Calculated properties

## PdPtNi2Ge2 (P4mm), point defect Si_{Ge} (next to 4 Ni, 1 Pd and 4 Pt), 1-in-8 replacement
PBEsol results
substitutional energy: -0.8 eV

## Sc5Co2Te (Fmmm), point defect Bi_{Sc} (4-fold site), 1-in-20 replacement
r2SCAN results
density of states N(E) averaged over approximately EF ± 0.4 eV: 0.898 states/eV per atom